Crystal; Space group; Case; Functional; Result
monoclinic SiSe2F5; #12; +0.75% [100]/[010] shear strain; HSE06+D3(BJ); "electronic density of states near the Fermi level (within about 0.2 eV) 0.083 states/eV per atom; energy relative to the unstrained structure 0.072 meV/atom; shear stress σs 0.230 GPa"
tetragonal Ti4W; #87; -; HSE06; electronic density of states near the Fermi level (within about 0.2 eV) 1.115 states/eV per atom